Computed values

crystal	space group	theory	r2SCAN gap without the coupling [eV]
ordered K0.5Na0.5BiCl4	P2/m	r²SCAN	2.83
K8P2S	Immm	r²SCAN	1.06
Ba2ThS4	Pbam	r²SCAN	2.85
CaThCl6	R-3	r²SCAN	5.14